1. GaPd2La(101) slab (space group Pnma): DFT (r2SCAN) E_vac − EF 2.8 eV
2. Al2TiSi (space group I-4m2): DFT (r2SCAN) shear modulus of elasticity 103 GPa, elastic modulus 244 GPa
3. cubic antiperovskite Ca3AsN(110) slab: DFT (r2SCAN) surface energy σ 0.9 J/m2
4. BeCd3Te4 (space group I-42m): hybrid DFT (HSE06) calculated direct gap Eg^dir 1.98 eV, calculated fundamental gap including spin–orbit effects 1.68 eV
5. Li4Co3MnP4O16 (space group Pm): r2SCAN+U net spin moment 0.1 μB per atom
6. Ra3Sb2O8 (space group R-3m): DFT (r2SCAN) atomic volume 19 Å^3/atom
7. Pb3SrS4 (space group R-3m): r2SCAN+rVV10 net spin moment 0.0 μB per atom
8. InAsO3 (space group Pnma): DFT (r2SCAN) enthalpy of formation -1.5 eV per atom
9. Pd2Y5Te2 (space group Cmcm): DFT (r2SCAN) atomic volume 26 Å^3/atom
10. Sb16Se21S3 (space group P-1), Na on Sb's site: r2SCAN+rVV10, against HSE06's band edges energy of the defect's acceptor level (E_VBM = 0) 0.38 eV, depth of the defect's deepest level from the nearer band edge 0.38 eV, defect emission peak energy 0.00 eV, classical capture barrier 0.01 eV
11. In4CdSb4Te (space group P1): r2SCAN+rVV10 atomic volume 35 Å^3/atom
12. Fe3P2O11H3 (space group Pbcn): r2SCAN+U shear modulus of elasticity 55 GPa, elastic modulus 139 GPa
13. Hf3SiO8 (space group P-43m): DFT (r2SCAN) density 9.20 g/cc, energy relative to the most stable decomposition products 69 meV per atom, crystal binding energy relative to isolated atoms 7.43 eV per atom
14. silver plumbite (space group C2/c): DFT (r2SCAN) compression modulus 48 GPa
15. β-Cu2V2O7 (space group C2/c), (111) surface: DFT (r2SCAN) surface energy σ 0.6 J/m2
16. Mn2Pd7Sn3 (space group P-3m1), (01-13) surface: DFT (r2SCAN) surface energy σ 1.2 J/m2